Calculated properties

Compound & Functional & Remark & Result \\
\hline
one V atom on free-standing graphene with a six-atom hole (one ring) whose 6 rim atoms each carry one H & RPBE on r2SCAN+rVV10 geometries & not checked against measurements & E$_{b}$ for penetration through the sheet, from the landing site 1.03 eV \\
one Si atom on free-standing graphene with a single C vacancy & HSE06-D3(BJ) on r2SCAN+rVV10 geometries & r2SCAN+rVV10 missed the one such barrier measured; only between two bound sites, not for getting free; partly strain, at r2SCAN+rVV10's lattice constant & ΔE‡ for passage through the sheet (from the landing site) 0.58 eV \\
one Ag atom on free-standing monolayer h-BN with a single N vacancy & r2SCAN+rVV10 & not checked against measurements & energy barrier for penetration through the sheet from above, measured from the landing site 3.37 eV; energy barrier for penetration through the sheet from below, measured from the landing site 3.37 eV \\
Ta adatom on a free-standing h-BN monolayer with a 21.8° 5-7 grain boundary with B-B bonds & RPBE on r2SCAN+rVV10 geometries & not checked against measurements & energy barrier for penetration through the sheet from above, measured from the landing site 2.17 eV; energy barrier for penetration through the sheet from below, measured from the landing site 2.17 eV \\
Cr adatom on free-standing O-doped 1H-WS$_{2}$ monolayer (one upper-face S replaced by O) & rev-vdW-DF2 on r2SCAN+rVV10 geometries & not checked against measurements; the path crosses beside the opening; assumes that the spin changes freely & energy barrier for penetration through the sheet from above, measured from the landing site 2.73 eV; energy barrier for penetration through the sheet from below, measured from the landing site 2.65 eV \\
one Zn atom on free-standing graphene with a six-atom hole (one ring) whose 6 rim atoms each carry one H & RPBE on r2SCAN+rVV10 geometries & not checked against measurements & E$_{b}$ for penetration through the sheet, from the landing site 2.10 eV \\
one Cr atom on free-standing nanoporous graphene with a H-terminated one-ring pore (6 C atoms removed, 6 rim atoms each bonded to one H) & r2SCAN+rVV10 & not checked against measurements; assumes that the spin changes freely & E$_{b}$ for penetration through the sheet, from the landing site 1.49 eV \\
lone Cu atom on free-standing graphene with a triangular tetravacancy (central C and its three neighbours missing) singly H-terminated at its 6 rim sites & HSE06+rVV10 on r2SCAN+rVV10 geometries & not checked against measurements & E$_{b}$ for penetration through the sheet, from the landing site 1.00 eV \\
one silver atom on free-standing graphene with a double vacancy whose 4 edge atoms are replaced by nitrogen & RPBE on r2SCAN+rVV10 geometries & not checked against measurements; leaving the opening costs more & E$_{b}$ for penetration through the sheet, from the landing site 0.31 eV \\
one Sb atom on free-standing pristine monolayer 1T-HfSe2 & r2SCAN+rVV10 & not checked against measurements; may not be converged & E$_{b}$ for penetration through the sheet, from the landing site 2.77 eV \\
Au adatom on free-standing graphene with a divacancy & rev-vdW-DF2 on r2SCAN+rVV10 geometries & not checked against measurements; leaving the opening costs more & E$_{b}$ for penetration through the sheet, from the landing site 0.00 eV \\
single Co atom on freestanding pristine monolayer 1T-SnS$_{2}$ & RPBE on r2SCAN+rVV10 geometries & not checked against measurements & E$_{b}$ for penetration through the sheet, from the landing site 2.08 eV \\
one Y atom on free-standing graphene with a single C vacancy & r2SCAN+rVV10 & not checked against measurements & E$_{b}$ for penetration through the sheet, from the landing site 5.36 eV \\
Na adatom on free-standing single-layer hexagonal BN with a four-atom vacancy (one N plus its three nearest neighbours) whose 6 rim atoms are singly H-terminated & r2SCAN+rVV10 & not checked against measurements & E$_{b}$ for penetration through the sheet, from the landing site 1.21 eV \\
one Ca atom on free-standing pristine monolayer 1T-HfSe2 & rev-vdW-DF2 on r2SCAN+rVV10 geometries & not checked against measurements; may not be converged & E$_{b}$ for penetration through the sheet, from the landing site 3.95 eV \\
Sn/1T-HfSe$_{2}$ monolayer with one upper-face Se monovacancy (one Sn atom, no substrate) & HSE06+rVV10 on r2SCAN+rVV10 geometries & not checked against measurements; assumes that the spin changes freely & energy barrier for penetration through the sheet from above, measured from the landing site 3.14 eV; energy barrier for penetration through the sheet from below, measured from the landing site 1.78 eV \\
one Cu atom on free-standing monolayer h-BN with a 21.8° tilt boundary of pentagons and heptagons, with N-N bonds & HSE06+rVV10 on r2SCAN+rVV10 geometries & not checked against measurements & energy barrier for penetration through the sheet from above, measured from the landing site 2.52 eV; energy barrier for penetration through the sheet from below, measured from the landing site 2.36 eV \\
one Ta atom on free-standing monolayer 1H-MoSe2 with O in place of one Se of the upper face & RPBE on r2SCAN+rVV10 geometries & not checked against measurements; the atom pulls one of the sheet's from its place; a trap on the path costs more to leave; leaving the opening costs more & energy barrier for penetration through the sheet from above, measured from the landing site 0.50 eV; energy barrier for penetration through the sheet from below, measured from the landing site 1.97 eV \\
one Ti atom on free-standing monolayer 1H-MoS2 with Nb in place of one Mo & rev-vdW-DF2 on r2SCAN+rVV10 geometries & not checked against measurements; assumes that the spin changes freely & E$_{b}$ for penetration through the sheet, from the landing site 3.05 eV \\
lone Ni atom on free-standing graphene with a triangular tetravacancy (central C and its three neighbours missing) singly H-terminated at its 6 rim sites & HSE06+rVV10 on r2SCAN+rVV10 geometries & not checked against measurements; leaving the opening costs more & E$_{b}$ for penetration through the sheet, from the landing site 0.60 eV \\
single Cr atom on Se-deficient freestanding monolayer GaSe, one Se atom removed from the top surface & r2SCAN+rVV10 & not checked against measurements; a trap on the path costs more to leave; from below, a trap on the path costs more to leave; the highest hop lies on one face, not in the crossing; leaving the opening costs more & energy barrier for penetration through the sheet from above, measured from the landing site 1.37 eV; energy barrier for penetration through the sheet from below, measured from the landing site 0.37 eV \\
Bi adatom on free-standing single-layer hexagonal BN with a four-atom vacancy (one N plus its three nearest neighbours) whose 6 rim atoms are singly H-terminated & rev-vdW-DF2 on r2SCAN+rVV10 geometries & not checked against measurements; assumes that the spin changes freely & E$_{b}$ for penetration through the sheet, from the landing site 2.32 eV \\
one W atom on free-standing nanoporous graphene with a F-terminated one-ring pore (6 C atoms removed, 6 rim atoms each bonded to one F) & HSE06+rVV10 on r2SCAN+rVV10 geometries & not checked against measurements; a trap on the path costs more to leave; the highest hop lies on one face, not in the crossing; assumes that the spin changes freely & E$_{b}$ for penetration through the sheet, from the landing site 1.82 eV \\
one Fe atom on free-standing monolayer h-BN with a divacancy & HSE06+rVV10 on r2SCAN+rVV10 geometries & not checked against measurements; leaving the opening costs more & E$_{b}$ for penetration through the sheet, from the landing site 0.14 eV \\